Calculated properties

Calculations on gaseous SbH2Br (name: bromodihydridoantimony) with G0W0@ωB97X-D3(BJ)//ωB97X-D3(BJ) yield an electron binding energy of occupied level 1, numbered downward from the highest with degenerate levels taken together of 9.8 eV.
With DFT-HSE06, we obtain for vanadium incorporated on the Pb sublattice in antiferroelectric PbZrO3 (on the 4h site with 8 O neighbours at a mean 2.73 Å) a nearest-neighbour distance dNN of V (neighbour: O), charge +3 of 1.56 Å, a Δr(V) from the lattice site, q = +3 of 1.03 Å, a nearest-neighbour distance dNN of V (neighbour: O), charge +1 of 1.94 Å, a Δr(V) from the lattice site, q = +1 of 0.53 Å, a nearest-neighbour distance dNN of V (neighbour: O), charge 0 of 2.07 Å and a Δr(V) from the lattice site, q = 0 of 0.59 Å.
With r2SCAN+rVV10, we obtain for a freestanding (001)-oriented monoclinic Hf0.5Zr0.5O2 (P21/c) thin film with a thickness of 6 cation layers (Hf and Zr in alternate planes, 2×1 cell, bare, doped with 1 Si for Hf per 53 Å² cell, dopants in the middle layers) (remark: not checked against measurements; its sign can depend on which middle layer the dopants took) a change in vacuum level difference upon doping (initially higher-E_vac face minus initially lower-E_vac face) of -0.04 eV.
Calculations on the band of the Al-O stretch of O bonded to two Al and C (mixed with the rock of CH3 bonded to C; skeletal bend at Al bonded to C and three O; one mode per cell) at the reacting site after the step O-SiMe3* + [AlMe2(OiPr)]2 → O-Al2Me3(OiPr)2* + SiMe4 (earlier: SiMe3(NMe2) binds at O-H and loses NMe2 as HNMe2) on α-cristobalite SiO2(101) with 4.9 single silanols per nm² (1.6 nm² cell) with DFT-PBEsol (remark: the product may have lower forms) yield an average interatomic distance in the bonds that stretch of 1.867 Å.
With ωB97M-V//ωB97X-D3(BJ), we obtain for the gas-phase formation of Ga(C2H5)2(CH3) and In(C2H5)(CH3)2 from Ga(C2H5)3 and In(CH3)3 via ligand exchange (remark: not checked against measurements) a ΔH_rxn at 298 K of 1.0 kJ/mol, a Gibbs free energy of the products relative to the reactants at 100 °C and 1 bar of -4.0 kJ/mol, a Gibbs free energy of the products relative to the reactants at 200 °C and 1 bar of -5.4 kJ/mol, a Gibbs free energy of the products relative to the reactants at 300 °C and 1 bar of -6.8 kJ/mol and a Gibbs free energy of the products relative to the reactants at 400 °C and 1 bar of -8.2 kJ/mol.
With ωB97X-D3(BJ), we obtain for the gas-phase reaction SiCl3F + HCl → SiCl4 + HF a ΔS of reaction at 1 bar and 298 K of -13.3 J/(mol K) and a change in zero-point energy on reaction of 3.3 kJ/mol.
With DFT-r2SCAN, we obtain for cubic SrTiO3 (Pm-3m) with Ce at 6.25% of the Sr positions and a dopant density of 1.0 × 10²¹ /cm³ (periodic array of neutral dopants, at the undoped r2SCAN lattice, no spin-orbit coupling) (remark: not checked against measurements; forms that distort the whole host were lower) a mean energy of the lowest minority-spin Ce f level in the conduction band (above the valence band edge) of 3.84 eV, a bottom of the lowest minority-spin Ce f level in the conduction band (above the valence band edge) of 3.72 eV, a top of the lowest minority-spin Ce f level in the conduction band (above the valence band edge) of 4.21 eV, a filling of the lowest minority-spin Ce f level in the conduction band of 0.0 % and a share on Ce of the lowest minority-spin Ce f level in the conduction band of 68 %.
With ωB97M-V/SMD//B3LYP-D4, we obtain for Zr–O bond cleavage by HF in the zirconium silicate cluster model Zr(OSiH3)2(OH)-OSiH3 in aqueous solution (3 further explicit waters, etchant at 1 mol/L, a path on which the metal first binds the new group) (remark: this method missed its lab check; includes the metal's uptake of water; the metal may hold too few waters; forms with a further bridge, which can be much lower, were left out) a reactant complex (RC) electronic energy relative to infinitely separated reactants of -123.3 kJ/mol, a ΔE_elec of TS1 (Zr-F formation) vs. separated reactants of -89.4 kJ/mol, an electronic energy ΔE of intermediate 1 (bond unbroken, new ligand other than H₂O on the metal centre) with respect to the free reactants of -150.3 kJ/mol, a ΔE_elec of transition state TS2 (2-fold H transfer) vs. separated reactants of -101.0 kJ/mol, a ΔE_elec (separated reactants → Int2, bond intact, new metal-bound group other than H2O) of -123.1 kJ/mol and an electronic energy of the zirconium–oxygen bond cleavage transition state (TS3) referenced to the infinitely separated reactants of -90.3 kJ/mol.
Calculations on a surface O atom (bonded to 2 Ti, and to Si of the adsorbate; 0.1 Å above the adsorbate-free surface's top heavy atom) beside the adsorbed product of the step SiH3(NiPr2) → SiH3* + NiPr2* on pristine rutile TiO2(110) (coverage 0.87 per nm²) with r2SCAN+rVV10 (remark: the product may have lower forms) yield a min. O-Ti bond distance of 2.07 Å, a d_max(O–Ti) of 2.08 Å and an O–Si bond length to the adsorbate of 1.64 Å.
With TASK, we obtain for a near-interfacial P atom occupying one Si site in a stack of SiO2 on the polar planes of 4H-SiC (3.2 Å into the 4H-SiC from interface 1, the Si face, (0001), of 4H-SiC against SiO2) (remark: one site in one model; shallow levels aren't counted) an equilibrium defect charge for any Fermi-level position in the band gap of 4H-SiC of 1 e.
Calculations on an extra Ni atom in hydrogenated amorphous silicon carbonitride (SiCN:H) with 39% H (mean over cells' lowest sites) with r2SCAN+rVV10 on r2SCAN geometries (remark: not checked against measurements; the glass is a bond-switching model) yield a donor level (+/0) above Ev of 1.03 eV.
With r2SCAN with HSE06 band edges, we obtain for Nb on Al's site in rhombohedral LaAlO3 (R-3c) a ZPL position for hole capture by a center of charge +1 of 4.02 eV, a dFC (hole capture, initial charge state +1) of 0.95 eV, a mean energy of the phonons coupled to hole capture by a centre of charge +1 of 83 meV, a Huang–Rhys factor (lower bound) for hole capture in the +1 charge state of 11.5, a classical NMP hole-capture barrier (initial charge state +1) of 2.48 eV and a full width at half maximum of the emission band at 300 K for hole capture at charge +1 of 0.69 eV.
Calculations on an interstitial Ti atom (Ti_i) in TaN (P-62m, no. 189) with optB86b-vdW on r2SCAN geometries (remark: not checked against measurements; may not be converged with the cell's size) yield a solution energy of Ti relative to bulk Ti of 7.82 eV.
With r2SCAN on HSE06 geometries, we obtain for F on C's site next to vanadium (V, which isn't a vacancy) on Si's site in 4H-SiC (P63mc) (4H polytype, charge -1, spin 3/2, on the hexagonal site of Si and the quasi-cubic site of C, about Cs symmetry, nucleus: C with 3 Si at 1.84 to 1.85 Å and 1 V at 2.13 Å, 2.13 Å from the atom with the most spin, mean of 2 alike) (remark: in a test radical the isotropic part was over 25% off the all-electron value) an A_iso(¹³C) of -6.63 MHz and a dipolar ¹³C hyperfine coupling constant T (A∥ = a_iso + 2T) of -0.43 MHz.
With PBEsol on r2SCAN+rVV10 geometries, we obtain for the TiN/o-HfO2/TiN stack in short circuit ((001)-oriented Pca2_1 film, Ti-terminated (111) electrodes) (8 cation planes thick, rock-salt TiN strained to fit the film, abrupt single-domain model, polarization counted from cubic fluorite) (remark: not checked against measurements) an out-of-plane electric field in the film (negative when opposite to the polarization) of 0.8 MV/cm.
With HSE06 ΔSCF on r2SCAN+rVV10 geometries, we obtain for a C atom (in C4H10Al; bonded to 3 H and C; one of 2 alike) of reacted AlEt3 (split into C4H10Al (on Hf and O) and C2H5 (on Hf)) on clean m-HfO2(001) (coverage 0.95 per nm²) (remark: not checked against measurements; the surface is metastable, as it has a lower form; other products may be lower) an EB(C 1s) − EB(C 1s of C bonded to 3 H and C in gaseous AlEt3) of -0.61 eV.
Calculations on Sc incorporated on the Pb sublattice (Sc_Pb) in Pb2ZrTiO6 (R3m, no. 160) (on the 3a site with 9 O neighbours at a mean 2.77 Å) with DFT-HSE06 (remark: this charge state isn't settled) yield a nearest-neighbour distance dNN of Sc (neighbour: O), charge +1 of 2.01 Å, a Δr(Sc) from the lattice site, q = +1 of 0.88 Å, a nearest-neighbour distance dNN of Sc (neighbour: O), charge 0 of 2.00 Å and a Δr(Sc) from the lattice site, q = 0 of 0.89 Å.
Calculations on the reaction 1/2 F2(g) → F(surface) on bare ZrN(100) following fluorine adsorption, 4.8 × 10¹⁴ cm⁻² F added (0.84 nm² cell) with RPBE//r2SCAN+rVV10 (remark: not checked against measurements) yield a mean differential reaction energy over the range from zero to this coverage of -4.62 eV and a coverage-averaged reaction energy, 2.4 nm⁻² → this coverage of -4.53 eV.
With B2GP-PLYP-D3(BJ)//ωB97X-D3(BJ), we obtain for the gas-phase dissociative ionization e⁻ + PdCpH → PdCp⁺ + H + 2 e⁻ (remark: not checked against measurements) a thermodynamic energy threshold E_thr at 0 K of 9.31 eV.
Calculations on an Al atom (bonded to 1 H at 1.76 Å and 4 N at 1.94 to 1.99 Å; bonded to the added H; 4.0 Å into the Al0.25Ga0.75N from the interface at the N face (000-1) of Al0.25Ga0.75N) at interstitial H (charge -1; 4.6 Å into the Al0.25Ga0.75N from the interface at the N face (000-1) of Al0.25Ga0.75N) in a stack of Si3N4/Al0.25Ga0.75N system (polar Al0.25Ga0.75N orientations) with HSE06 ΔSCF (remark: atoms' shifts narrowly missed their lab check; one small model of the interface; the frozen core made Al's shifts 12% off in test molecules) yield an Al 2p CLS vs. the same atom with the defect absent of -0.66 eV.
With DFT-HSE06, we obtain for Cl on O's site next to Mg on Ga's site in beta-Ga2O3 (C2/m) (in its lowest form at each charge) (remark: the supercell may bias an open shell's anisotropy; not checked against measurements) a strain derivative of the defect formation energy, dE_f/dε, for biaxial tension in the (001) plane, q = +1, EF at the VBM of -158 meV/% and a strain sensitivity of the charged-state formation energy at the VBM, q = +1, uniaxial tensile stress along [100], signed per unit tensile strain of -24 meV/%.
Calculations on an ordered monolayer of the carboxylic acid C9H18O2 (R-COOH → RCOO* + ½ H2, R = octyl) on pristine (110) face of RuAl with r2SCAN+rVV10 on rev-vdW-DF2 geometries (remark: not checked against measurements; r2SCAN+rVV10's magnetism here may be an artefact; a small difference, which magnifies errors) yield a reaction energy ΔEr per molecule inserted into the monolayer (from 3.19 to 3.99 molecules/nm², negative if downhill) of -2.3 eV and a reaction energy ΔEr per molecule inserted into the monolayer (from 3.99 to 5.32 molecules/nm², negative if downhill) of -2.3 eV.
With rev-vdW-DF2, we obtain for the band of the Si-C stretch of CH3 bonded to Si (one mode per cell) at the reacting site after the step SiH3CH3(g) → SiH3* + CH3* (at the two atoms of one dimer (bare Si and bare Si)) on otherwise hydrogen-saturated 2×1 silicon (001) surface (2.4 nm² cell) (remark: not checked against measurements; the product may have lower forms) an out-of-plane IR intensity per cell of 3.4 km/mol.
Calculations on a shorted capacitor of tetragonal (P4mm) PbZr0.5Ti0.5O3 (001) between Cu(001) electrodes (16 cation planes thick, ending in (Zr,Ti)O2 below and PbO above, ordered alloy, fcc Cu strained to fit the film, single domain, polarized away from the top interface, planes counted from the interface that the polarization points away from) with r2SCAN+rVV10 (remark: not checked against measurements; an interface reacted) yield a polar cation–anion offset (out of plane, cation plane no. 13) of 0.45 Å, a polar cation–anion offset (out of plane, cation plane no. 14) of 0.34 Å, a polar cation–anion offset (out of plane, cation plane no. 15) of 0.42 Å and a polar cation–anion offset (out of plane, cation plane no. 16) of 0.37 Å.
Calculations on indium- and chlorine-doped TiO2 anatase (1 In in place of titanium and 1 Cl in place of oxygen in 16 formula units) (lowest arrangement found, stress-free, space group Pm, the ideal anatase cell's axes a ≤ b) with r2SCAN+rVV10 (remark: not checked against measurements; the cell is polar, so this may be a frozen ferroelectric's response; includes local shifts around the defects) yield an ionic contribution to the polarization based on formal charges of 4.8 μC/cm².
Calculations on N on C's site next to S on C's site in C (Fd-3m) (charge +1, atom: S with 3 C at 1.67 to 1.68 Å and 1 N at 2.15 Å, part of the defect) with r2SCAN ΔSCF (remark: such values missed their lab check, which had only other elements; one k-point can split like atoms by about 0.3 eV) yield a S 2p core-level binding energy shift relative to substitutional S on the C site in charge state +2 of -3.70 eV, an initial-state contribution to the S 2p core-level shift relative to substitutional S on the C site in charge state +2 of -4.01 eV and a final-state contribution to the S 2p core-level shift relative to S on the C site in charge state +2 of 0.31 eV.
Calculations on Cu incorporated on the Zn sublattice next to a Zn vacancy defect (Cu_Zn–v_Zn) in wurtzite ZnO (P63mc, no. 186) (net spin 3 μB at charge 0 and 2 μB at charge -1) with DFT-HSE06 (remark: a lower electronic state was found; the carrier changes its orbital on the way; from an extrapolated curve; such barriers missed their lab check, and real ones can be far lower) yield a classical electron-capture energy barrier from the crossing of the configuration-coordinate curves, initial charge 0 of 0.21 eV and a classical h⁺ capture barrier (CCD curve crossing, q_initial = -1) of 0.01 eV.
Calculations on Mn on Ga's site next to Sn on Ga's site in wurtzite GaN (P63mc) (in its lowest form at each charge) with DFT-r2SCAN (remark: the pair may not be bound; not checked against measurements) yield a lowest of the three principal elastic dipole components, charge +2, Fermi level pinned to the VBM (positive = lattice dilation) of 3.5 eV, an intermediate principal component of the defect elastic dipole in charge state +2, Fermi energy at the valence-band maximum, positive for a defect that expands the host of 10.1 eV and a maximum principal elastic dipole, charge +2, EF − E_VBM = 0 (positive for expansion) of 14.9 eV.
With HSE06 on r2SCAN geometries, we obtain for an O atom (bonded to 1 In and 3 Zn; 3.57 Å from the defect) at an O vacancy holding one H (charge -1; as H on metal; the missing O was bonded to 2 In and 1 Zn; nearest metals In at 1.7 Å, Zn at 1.8 Å, In at 2.6 Å, Zn at 2.8 Å and In at 3.0 Å) in amorphous ternary oxide containing indium and zinc in a mole ratio of 1 to 5 (remark: such values missed their lab check; a learned potential made the glass; it may ionize in a larger cell; metals trap two of the electrons, and in HSE06 such forms are almost never as stable as charge +1) a ¹⁷O QCC (C_Q) of -3.27 MHz.
With DFT-HSE06, we obtain for Ta incorporated on the Hf sublattice next to an O vacancy defect (Ta_Hf–v_O) in ordered Hf0.5Zr0.5O2 (Pc, no. 7) (polar orthorhombic phase, Hf and Zr in alternate (001) planes, charge -2, spin 1/2, on the O site with 1 Hf and 2 Zr at a mean 2.11 Å, about C1 symmetry, nucleus: Hf with 7 O at 2.05 to 2.27 Å, 3.45 Å from the atom with the most spin) a Voronoi spin population of the atom of 0.001 electrons and a d contribution to the site's PAW-sphere spin magnetisation of 0.001 electrons.
Calculations on C2H5 on the (0001) surface of ruthenium precovered with 5.9 CH3 species per nm² (1.02 nm² cell) with r2SCAN+rVV10//rev-vdW-DF2 (remark: the same calculation in rev-vdW-DF2 missed its lab check on clean surfaces) yield a reaction energy of formation from gaseous CH4 and gaseous H2 of 1.20 eV and a ΔE_ads relative to the clean surface (positive = weaker adsorption) of 0.48 eV.
Calculations on the reaction EtCpH* → (EtCp)* + H* on Ir(100) (EtCpH: 1-ethylcyclopentadiene) with harmonic transition-state theory on RPBE//rev-vdW-DF2 yield a log10 k_fwd (s⁻¹) at 200 °C of 10.4, a log10 k_fwd (s⁻¹) at 300 °C of 11.0, a log10 k_fwd (s⁻¹) at 400 °C of 11.4, a log10 of the reverse rate constant in s⁻¹ at 300 °C, per site at unit coverages of 2.6 and a log10 of the reaction probability per incident gas molecule at 300 °C of 0.0.